Computed values

As$_{2}$Th in No. 62 by r2SCAN => shear modulus G 56 GPa, Young's modulus E 141 GPa
CsLaRu4As4 in Cmmm by r2SCAN => crystallographic density D$_{x}$ 7.67 g/cm3, energy above the convex hull of competing phases 106 meV/atom, crystal binding energy relative to isolated atoms 4.71 eV/atom, electronic density of states at the Fermi level N(E$_{F}$) 0.32 per eV per atom
Cl$_{2}$K$_{2}$ORb$_{2}$ in No. 139 by r2SCAN+rVV10 => bulk elastic modulus 20 GPa
Al$_{3}$LuS$_{6}$ in No. 160 by HSE06+D3 => mean atomic volume 20 Å3/atom
CdO$_{2}$Rb$_{2}$ in No. 13 by r2SCAN => mean atomic volume 22 Å3/atom
Ge$_{2}$K$_{2}$O$_{7}$Si in No. 4 by r2SCAN => shear modulus G 34 GPa, Young's modulus E 87 GPa
Co$_{2}$FeSi$_{6}$ in No. 164 by r2SCAN => mean atomic volume 13 Å3/atom
AgO$_{13}$Ta$_{3}$V$_{2}$ in No. 167 by r2SCAN => E$_{f}$ -2.6 eV/atom
N$_{14}$Si$_{8}$W$_{3}$ in No. 187 by r2SCAN => mean atomic volume 11 Å3/atom
CaLiSb in No. 216 by HSE06 => theoretical minimum direct energy gap 1.97 eV, theoretical electronic band gap E$_{g}$ with SOC included 1.03 eV
CoNdSi in No. 129 by PBEsol => crystallographic density D$_{x}$ 7.00 g/cm3, electronic density of states at the Fermi level N(E$_{F}$) 0.50 per eV per atom
BiPb$_{2}$RbSe$_{4}$ in No. 160 by HSE06 with spin-orbit coupling => HSE06 direct–fundamental gap difference including SOC 0.08 eV, SOC-induced band gap narrowing (HSE06) 0.48 eV
RbScAl4CTeSe5 in Cm by r2SCAN+rVV10 => crystallographic density D$_{x}$ 4.16 g/cm3, crystal binding energy relative to isolated atoms 4.44 eV/atom
Ru$_{2}$SbTi in No. 139 by r2SCAN-L => theoretical band-gap energy 0.0 eV
B$_{2}$GaMo$_{2}$ in No. 59 by PBEsol => magnetic moment 0.0 μ_B/atom
In$_{2}$SbSe$_{2}$ in No. 12 by r2SCAN+rVV10 => crystallographic density D$_{x}$ 5.99 g/cm3, energy above the convex hull of competing phases 1 meV/atom, crystal binding energy relative to isolated atoms 3.22 eV/atom
NiS$_{6}$Ta$_{2}$ in No. 162 by r2SCAN+rVV10 => crystallographic density D$_{x}$ 5.78 g/cm3, energy above the convex hull of competing phases 56 meV/atom, crystal binding energy relative to isolated atoms 5.38 eV/atom
BaO$_{3}$Re in No. 194, (21$\bar{3}$0)-oriented surface by r2SCAN => surface energy σ 1.3 J/m²
AsLi$_{4}$Sb$_{3}$Sr$_{4}$ in No. 31, (100)-oriented surface by r2SCAN+rVV10 => surface energy σ 0.8 J/m²
La$_{2}$O$_{2}$Te in No. 139 by HSE06 => theoretical minimum direct energy gap 3.06 eV, theoretical electronic band gap E$_{g}$ with SOC included 2.58 eV
BaO$_{5}$Sr$_{4}$ in No. 166 by HSE06 => theoretical minimum direct energy gap 4.39 eV
N$_{2}$TiZr in No. 166, (10$\bar{1}$4)-oriented surface, sites: 2 by the study of adsorption in the RPA (on RPBE's orbitals and structures) => energy of on-top CO relative to the most favourable alternative site in the random-phase approximation -0.09 eV
In$_{2}$MgN$_{2}$ in No. 194 by r2SCAN => magnetic moment 0.0 μ_B/atom
Al$_{4}$B$_{12}$Co$_{26}$LiNi$_{14}$Pr in No. 160 by r2SCAN => bulk elastic modulus 210 GPa
BaBiRe$_{3}$Zr$_{4}$ in No. 129 by PBEsol => crystallographic density D$_{x}$ 10.22 g/cm3, energy above the convex hull of competing phases 74 meV/atom, electronic density of states at the Fermi level N(E$_{F}$) 0.67 per eV per atom
As$_{6}$Se$_{17}$Ta$_{49}$ in No. 25 by r2SCAN+rVV10, for its lowest face => surface energy γ 0.36 J/m², electron work function 3.88 eV
Ta2O5 in Pnma by HSE06 => magnetic moment 0.0 μ_B/atom
Mg$_{22}$SnTe$_{24}$ in No. 38, Ag in an interstitial position by r2SCAN (remark: may include the filling of a band) => binding energy for single-Ag insertion 0.19 eV
Nb9O in P-3m1 by r2SCAN => E$_{f}$ -0.4 eV/atom
Ge$_{5}$Na$_{3}$O$_{14}$Sb in No. 150 by HSE06 => theoretical minimum direct energy gap 4.19 eV, theoretical electronic band gap E$_{g}$ with SOC included 3.97 eV
Bi$_{3}$LiO$_{8}$ in No. 3 by r2SCAN => crystallographic density D$_{x}$ 8.22 g/cm3, crystal binding energy relative to isolated atoms 3.62 eV/atom
Mn$_{4}$N$_{5}$Sc in No. 87 by r2SCAN => mean atomic volume 10 Å3/atom